Computed values

When cleavage fracture on a (111) plane decorated with In_Al substitutional defects in Al (space group Fm-3m) (In coverage 3.63 atoms nm⁻² or 1 per 4 primitive 1×1 cells, no net cell charge, cleavage through a 2.30 Å interlayer gap) is calculated with r²SCAN (remark: this method missed its lab check), the segregation energy per In atom from the bulk to the relaxed fracture surface (negative for an embrittler) is -0.94 eV and the relaxed (W_sep − W_sep,pure)/W_sep,pure is -28.8 %.